Computed values

HSE run on ZnBeGe2Sb4 (space group I-42m, No. 121) finished: net magnetic moment μ = 0.00 Bohr magnetons per atom